Ti2CBr2 (P-3m1) / DFT-PBEsol / λ × mean-squared phonon energy 202 meV² / logarithmic average phonon frequency ω_log 29.3 meV
Pb2(BO3)F (P321, #150), wavelength: 1064 / at 1064 nm, r²SCAN carried to HSE06's gap by Miller's rule / maximum phase-matched d_eff at 1064 nm 0.00 pm/V / phase-matched figure of merit d_eff²/n³ at 1064 nm 0.00 pm²/V² / powder SHG coefficient at 1064 nm 3.84 pm/V / d_max at 1064 nm for E(2ω) ∥ E(ω) 5.56 pm/V